With r2SCAN+U, we obtain for CaFe(CO3)2 in P-1, no. 2 a net spin moment of 0.00 μ_B/atom.